Simulation summary

As measured, unstrained CaZrO3 (orthorhombic perovskite, Pnma) has a refractive index of 2.05 (at 589 nm, least principal value). PBEsol predicts that calcium zirconate (CaZrO3) (Amm2, No. 38) (constrained to the PbZrO3 lattice) has a strong optical absorption onset E_onset at 10 μm⁻¹ of 4.545 eV, a reflectance R at λ = 589 nm of 13.64 %, a refractive index at 589 nm of 2.171, an extinction coefficient at 589 nm of 0.000, a refractive index at 193 nm of 2.143 and an extinction coefficient at 193 nm of 1.595.

HSE06 predicts that magnesium telluride (MgTe) (P4_2/mnm, No. 136) has a strong optical absorption onset E_onset at 10 μm⁻¹ of 4.191 eV, a reflectance R at λ = 589 nm of 15.64 %, a refractive index at 589 nm of 2.309, an extinction coefficient at 589 nm of 0.000, a refractive index at 193 nm of 2.190 and an extinction coefficient at 193 nm of 2.126.

B3PW91 gives SnAsS3 (C2/m, No. 12) a strong optical absorption onset E_onset at 10 μm⁻¹ of 2.787 eV, a reflectance R at λ = 589 nm of 28.60 %, a refractive index at 589 nm of 3.299 and an extinction coefficient at 193 nm of 2.034.

TPSS predicts that magnesium pyroarsenate (Mg2As2O7) (C2/m, No. 12) (constrained to the Mg2Ta2O7 lattice) has a strong optical absorption onset E_onset at 10 μm⁻¹ of 4.115 eV, a reflectance R at λ = 589 nm of 9.228 %, a refractive index at 589 nm of 1.873, an extinction coefficient at 589 nm of 0.000, a refractive index at 193 nm of 1.840 and an extinction coefficient at 193 nm of 0.509.

LDA predicts that ordered HgSe0.75S0.25 (Pm, No. 6) has a strong optical absorption onset E_onset at 10 μm⁻¹ of 2.122 eV, a refractive index at 589 nm of 3.978, an extinction coefficient at 589 nm of 0.443, a refractive index at 193 nm of 0.937 and an extinction coefficient at 193 nm of 1.791.

DSH gives Cu2AlBS4 (P1, No. 1) a strong optical absorption onset E_onset at 10 μm⁻¹ of 3.257 eV, a reflectance R at λ = 589 nm of 22.42 %, a refractive index at 589 nm of 2.799, an extinction coefficient at 589 nm of 0.010, a refractive index at 193 nm of 2.641 and an extinction coefficient at 193 nm of 1.398.

PBEsol gives BaZn2As2 (barium zinc arsenide) (P-3m1, No. 164) a strong optical absorption onset E_onset at 10 μm⁻¹ of 1.309 eV, a reflectance R at λ = 589 nm of 41.16 %, a refractive index at 589 nm of 3.812, an extinction coefficient at 589 nm of 1.661, a refractive index at 193 nm of 0.970 and an extinction coefficient at 193 nm of 2.207.

PBEsol gives KScC2O6 (R-3, No. 148) (constrained to the KTlC2O6 lattice) a strong optical absorption onset E_onset at 10 μm⁻¹ of 4.610 eV, a reflectance R at λ = 589 nm of 7.816 %, a refractive index at 589 nm of 1.776, an extinction coefficient at 589 nm of 0.000, a refractive index at 193 nm of 1.721 and an extinction coefficient at 193 nm of 0.704.